compound  symmetry  case  functional  result
Sr$_{2}$PtZn$_{3}$  R$\bar{3}$m, no. 166  -  r²SCAN  theoretical energy gap 0.0 eV
NOBrF$_{4}$  I4cm, no. 108  at 3 GPa  r²SCAN+D3(BJ)  lowest q = 0 optical phonon frequency ν$_{opt}$ (minus sign if imaginary) 80.62 1/cm
Ba2Zn4Bi3P  C222  -  HSEsol  DOS near E$_{F}$ (about ±0.4 eV) 0.251 states/eV per atom; energy of mixing ΔE$_{mix}$ (reference states: BaZn$_{2}$Bi$_{2}$ and BaZn$_{2}$P$_{2}$, both in space group I4/mmm) 31.67 meV/atom
Ba$_{2}$ZnO$_{2}$Cl$_{2}$  C2/m, no. 12  -  SCAN+rVV10  electron effective mass m* 0.46 m_0